InSc2Y3N6 (space group C2/m, No. 12), +1.2% uniaxial strain along [010] by PBEsol => lowest optical phonon at the zone centre (negative if imaginary) -79.77 cm⁻¹
Ca2Sr6N4Se (space group R3m, No. 160) by r2SCAN => mean electron mass 1.29 electron masses
Zn2PbRb2S4 (space group C2/m, No. 12) by r2SCAN => hole mass (harmonic mean over directions) 1.135 m_e, highest zone-centre vibration of the computed cell 322.3 cm⁻¹
PdNiPt4Fe6 (space group I4/mmm, No. 139) by EAM (force field) => bulk modulus 179 GPa
Sn3SSe2 (space group C2/c) by PBEsol => energy of formation -0.45 eV per atom
Sc2CaTe3 (space group P-3m1, No. 164) by HSE06 => calculated band gap 0.00 eV
CsTaO3 (space group Pm-3m) by PBEsol => calculated smallest direct gap 1.815 eV
CaP2O6 (space group C2/m) by LDA (remark: without LO-TO splitting) => top optical phonon 1265 cm⁻¹
cubic TiO2 (space group Fm-3m, No. 225) by PET-OMat-S (machine-learned potential) (remark: without LO-TO splitting) => top optical phonon 549 cm⁻¹ [experiment: TiO2 (rutile, P42/mnm): highest zone-centre phonon = 24.78 THz (B2g mode, Raman scattering)]
Pt3YP (space group P4mm, No. 99) by HSEsol => lowest optical phonon at the zone centre (negative if imaginary) 80.63 cm⁻¹
In2K3Cl5 (space group I4/mmm, No. 139), on the lattice of K3In2Br5 by HSE06 => calculated smallest direct gap 3.151 eV
Cd3MgBa2Ge4 (space group C222, No. 21) by HSE06 => volume 25.0 Å³ per atom
Rb2AsPS4 (space group P1, No. 1) by LDA => volume 28.4 Å³ per atom
KAuI2 (space group P63/mmc) by optB86b-vdW => volume 51.9 Å³ per atom
NiRh3Ca2 (space group R-3m, No. 166), +2% uniaxial strain along [1-100] by MGGAC => density of states within about 0.2 eV of the Fermi level 0.743 states/eV per atom
ZnPtSi (space group P4/nmm, No. 129) by SevenNet-0 (machine-learned potential) (remark: doubtful: it relaxed to a cell whose proportions differ from the given one's by over 8%) => lowest optical phonon at the zone centre (negative if imaginary) 41.70 cm⁻¹
Al3Ga4NP6 (space group R3m, No. 160) by TASK => calculated smallest direct gap 1.709 eV
La2RbCsO4 (space group P-6m2, No. 187) by PBEsol => static permittivity 19.2
MoCaAsO6 (space group P312, No. 149) by vdW-DF2 (remark: doubtful) => volume 13.6 Å³ per atom
SrCa3S4 (space group P4/mmm) by HSE06 => lowest optical phonon at the zone centre (negative if imaginary) 75.51 cm⁻¹
Ti3Ni2Zn3 (space group P-62m) by LDA => density of states within about 0.2 eV of the Fermi level 0.864 states/eV per atom
Pb6PtPdSr2 (space group Amm2, No. 38), on the lattice of Sr2PdPtSn6 by r2SCAN+SOC => density of states within about 0.2 eV of the Fermi level 0.307 states/eV per atom
Zn2Ni6N (space group Fm-3m, No. 225) by HSE06 => calculated band gap 0.00 eV
HgMgS2 (space group R3m, No. 160), at 1 GPa by PET-OMAD-S+D3(BJ) (machine-learned potential) => volume 22.8 Å³ per atom